Simulation summary

HSE06 run on zinc-blende InP in F-43m, Fe on In's site, neutral, 5 unpaired electrons finished: on-site force constant of Fe (in any direction) = 8.4 eV/Å²
r²SCAN run on interstitial O in amorphous In-Zn oxide (In:Zn = 1:2), at a site where it rests at charge 0 as a peroxide ion, with O bonded to Zn at 1.97 Å, In at 2.09 Å, and O bonded to Zn at 2.06 Å, Zn at 2.12 Å, Zn at 2.18 Å (remark: a learned potential made the glass; not checked against measurements, and a related check on crystals missed; a single hole may be bound too weakly; one site in one model; a lower form of another sort isn't counted) finished: transition level below conduction band (0/-1) = 0.18 eV, transition level below conduction band (-1/-2) = 0.40 eV, transition level above valence band (0/-1) = 0.74 eV, transition level above valence band (-1/-2) = 0.51 eV
RPA+rSE@PBEsol//r²SCAN+rVV10 run on NH3/monoclinic HfO2(001) adsorption system, bare surface, non-dissociative adsorption, θ = 0.95 nm⁻² (remark: not checked against measurements; the surface is metastable, as it has a lower form) finished: adsorption energy (negative if bound) = -1.64 eV
harmonic transition-state theory on optB88-vdW//rev-vdW-DF2 run on direct dissociation of CO* to adsorbed C and adsorbed O over Mo(110) (remark: the same calculation in rev-vdW-DF2 missed its lab check on barriers) finished: log10 of the forward rate constant in s⁻¹ (200 °C) = 4.0, log10 of the forward rate constant in s⁻¹ (300 °C) = 5.4, log10 of the forward rate constant in s⁻¹ (400 °C) = 6.4, log10 of the backward rate constant in s⁻¹ (300 °C, per site at unit coverages) = -8.8, log10 of the reaction probability per collision from the gas (300 °C) = 0.0
r²SCAN ΔSCF run on amorphous InGaZnO4 (a-InGaZnO4), Zn atom (with a share of the trapped electrons; neighbours O at 1.99, 2.00 and 2.18 Å; nearest metal Ga at 2.51 Å; 1.81 Å from the defect) at an O vacancy (charge 0; the missing O was bonded to 1 In, 1 Ga and 2 Zn; nearest metals Ga at 1.7 Å, Zn at 1.8 Å, Zn at 2.3 Å, In at 2.4 Å and Zn at 3.2 Å) (remark: not checked against measurements; a learned potential made the glass) finished: core-level Zn 2p binding-energy shift (relative to its element's mean in the defect-free film) = -0.21 eV
transition-state theory on r²SCAN+rVV10 run on bare cobalt(0001), reaction Ru(tmm)(CO)3 → C7H5O3Ru* + H* (by C-H scission; Ru(tmm)(CO)3 = tricarbonyl(trimethylenemethane)ruthenium) at a full inhibitor layer of acetic acid (bound by AcOH → C2H3O2* + ½ H2; 6.8 per nm²), less one molecule per cell,, cell footprint 1.47 nm², gas pressure set to 10 Pa (remark: not checked against measurements; an unconfirmed saddle; the inhibitors move aside, over an unknown barrier; the top may be a constrained point on the way into the layer; with estimated vibrations) finished: Arrhenius activation energy of the reaction from the adsorbed state (250 °C) = 1.09 eV, log10 of the prefactor of the reaction from the adsorbed state in s⁻¹ (250 °C) = 12.2, log10 of the rate constant of the reaction from the adsorbed state in s⁻¹ (250 °C) = 1.7, log10 of the reverse rate constant in s⁻¹ (250 °C) = 9.0, log10 of the reaction probability per collision (250 °C) = -12.1
transition-state theory on r²SCAN+rVV10 (no better than guessing on published processes) run on bare W(110) versus methylated amorphous SiO2 (a model of SiOCH), with 2.8 Si-CH3 and 1.4 OH per nm², initial uptake of tetrakis(dimethylamido)hafnium after the inhibitor (dimethylamino)trimethylsilane (100 Pa; a layer with a one-molecule gap in each cell wherever it stays, which leaves SiOCH with none), partial pressure of the precursor: 10 Pa (remark: this method missed its lab check on sticking probabilities; first steps on ideal surfaces, not a film's selectivity; one patch of a glass that a learned potential made; the slab may have a lower form; this approach missed its lab check on selectivity; uptake on SiOCH may be too high; uptake on W(110) may be too high) finished: log10 of the uptake rate on W(110) over that on SiOCH (150 °C) = 0.0, log10 of the uptake rate on W(110) over that on SiOCH (250 °C) = 0.0, log10 of the uptake rate on W(110) over that on SiOCH (350 °C) = 0.0
transition-state theory on HSE06-D3(BJ)//r²SCAN+rVV10 run on methylated a-SiO2 representing SiOCH, with surface densities of 2.8 nm⁻² for Si-CH3 and 1.4 nm⁻² for OH, reaction O-H* + Ru(tmm)(CO)3 → O-Ru(CO)3(tmm·H)* (Ru(tmm)(CO)3 = tricarbonyl(trimethylenemethane)ruthenium) at a full inhibitor layer of (dimethylamino)dimethyl(3,3,3-trifluoropropyl)silane (bound by SiMe2(C2H4CF3)(NMe2) + H* → SiC5H10F3* + C2H7N; 0.7 per nm²), cell footprint 1.45 nm², gas pressure set to 10 Pa (remark: not checked against measurements; an unconfirmed saddle; includes a rearrangement of the surface; one patch of a glass that a learned potential made; the product can fall back, so it assumes a further step that takes 1 s; the slab may have a lower form; with estimated vibrations) finished: log10 of the net rate per site in s⁻¹, ignoring competing reactions (150 °C) = -21.8, log10 of the net rate per site in s⁻¹, ignoring competing reactions (250 °C) = -20.3, log10 of the net rate per site in s⁻¹, ignoring competing reactions (350 °C) = -19.3
a mean-field microkinetic model on optB88-vdW//rev-vdW-DF2 (worse than guessing on published processes) run on thermal-mode ALD Ir on Ir(111) (precursor: IrF6, co-reactant: CH3CH2OH), doses: 10 Pa for 2 s then 100 Pa for 10 s, with 5 s purges (remark: this model missed its lab check; no growth of Ir; that may be false, as this functional puts deposition too far uphill) finished: net Ir growth per cycle (200 °C) = 0.00 atoms/nm²
r²SCAN+rVV10 run on amorphous Al2O3 with an unpassivated surface, top Al atom (originally bonded to 3 O) carrying 1 OCH3 (the surface has 1 H on its O atoms), periodic surface cell, 1.11 nm² in area (remark: one patch of a glass that a learned potential made) finished: Bader charge of the Al atom = 2.58 e, total Bader charge of the ligands = -0.86 e, outward displacement of the Al atom = 0.45 Å, length of the Al atom's shortest bond to the surface = 1.71 Å, number of the Al atom's remaining bonds to the surface = 3
r²SCAN+rVV10 run on one K atom on free-standing monolayer 1H-WSe2 with two neighbouring Se vacancies in the upper face (remark: this method missed its lab check) finished: binding energy (at its deepest site, against the free atom, positive if bound) = 2.51 eV, energy relative to the free atom (at the transition state for passing through) = 5.55 eV, energy relative to bulk K (at its deepest site) = -1.59 eV, energy relative to bulk K (at the transition state for passing through) = 6.47 eV, energy relative to an adatom on the pristine sheet (at its deepest site) = -1.30 eV, energy relative to an adatom on the pristine sheet (at the transition state for passing through) = 6.77 eV
r²SCAN run on AlN in P63mc, ordered alloy with Sc on 1 of 4 Al sites, B4 (wurtzite) lattice, electrically neutral P3m1 cell of Al3ScN4, layered ordering with all-Sc (0001) planes, [-12-10] shear deformation on (10-10), all other stresses held at zero finished: strain normal to the plane (at 21% shear strain) = 3.4 %, strain normal to the plane (at 22.8% shear strain) = 3.7 %, strain normal to the plane (at 24.5% shear strain) = 4.1 %
PBE0-D3(BJ)//ωB97X-D3(BJ) run on dissociation of gas-phase NH2F on electron capture into neutral H and a loose fragment complex of overall formula NHF⁻ (remark: not checked against measurements) finished: thermochemical threshold energy at 0 K = 2.53 eV
ωB97M-V//ωB97X-D3(BJ) run on gas-phase dissociative electron attachment e⁻ + Zr(MeCp)2Me(OMe) → Zr(MeCp)Me(OMe) + MeCp⁻ (remark: not checked against measurements) finished: thermochemical threshold energy at 0 K = 2.35 eV
ωB97M-V//ωB97X-D3(BJ) run on the gas-phase ion-pair formation e⁻ + LuOCl → LuO⁺ + Cl⁻ + e⁻ (remark: not checked against measurements) finished: thermochemical threshold energy at 0 K = 7.71 eV
optB88-vdW//rev-vdW-DF2 run on CH3C(C)C(CH3)CHO + O → CH3C(C)C(CH3)CO + OH reaction with all species adsorbed on Ru(10-15) (remark: the same calculation in rev-vdW-DF2 missed its lab check) finished: activation barrier from the separately adsorbed reactants = 1.88 eV
CCSD(T)//ωB97X-D3(BJ) run on the gas-phase ion-pair formation e⁻ + CoI(CO)2 → CoI(CO)⁻ + CO⁺ + e⁻ (remark: not checked against measurements) finished: thermochemical threshold energy at 0 K = 12.93 eV
ωB97X-D3(BJ) run on gaseous HfH4⁺, doublet, rearranged, cation of: hafnium tetrahydride finished: zero-point energy = 0.699 eV, lowest harmonic wavenumber = 261 cm-1, highest harmonic wavenumber = 4022 cm-1
RPBE//rev-vdW-DF2 run on the reaction AlCl2* → AlCl* + Cl* on Al-terminated RuAl(100) (remark: this method puts whole depositions too far uphill) finished: reaction energy (each species adsorbed separately) = 0.06 eV
PBEsol on rescaled r²SCAN geometries run on cubic NiAl in Pm-3m, free-standing 1.29 nm thick (100) film, 9 atomic layers, Al-terminated on both sides, ordered H adlayer of 6.1 atoms/nm² on the top surface finished: density of states at the Fermi level (per atom of the conductor) = 0.542 states/(eV atom)
B3LYP-D4/C-PCM run on sixth intermediate in the aqueous cleavage of the Si-N bond of Si(NH2)2F-NHSiH3 (a cluster model of silicon nitride) by F⁻, 6 further explicit waters, etchant at 1 mol/L, associative path; at this point: adduct finished: Si-N distance (bond to the leaving group) = 1.830 Å, Si-O distance (new bond) = 1.669 Å, angle between the new bond and the bond to the leaving group = 96 degrees
PBE0-D3(BJ)//ωB97X-D3(BJ) run on gas-phase ion-pair formation e⁻ + SiMe2(NHtBu) → SiMe(NHtBu)⁺ + CH3⁻ + e⁻ (remark: not checked against measurements) finished: thermochemical threshold energy at 0 K = 9.51 eV
r²SCAN run on Be-doped polar orthorhombic ZrO2 (Pca2₁) with Be on 3.12% of cation sites and charge-compensating vacancies on 1.56% of O sites, zero stress, single Zr31BeO63 SQS, single domain, axis 1 ∥ long axis, axis 3 ∥ P (fluorite reference) (remark: not checked against measurements) finished: piezoelectric constant d33,f of a clamped film (along c) = -6.45 pm/V
ωB97M-V/SMD//B3LYP-D4 run on second intermediate species in Si–N bond rupture via NH3 attack on Si(NH2)2(OH)-NHSiH3 (a molecular model of silicon nitride) in water, 3 further explicit waters, etchant at 1 mol/L, associative path; at this point: adduct finished: Si-N Wiberg bond order (bond to the leaving group) = 0.42, intrinsic atomic orbital charge on the central Si = 1.73 e, intrinsic atomic orbital charge on the leaving N = -0.94 e